WMoSe4, sheet, +2% biaxial strain in its plane
functional: DFT-HSE06
computed bandgap: 1.7 eV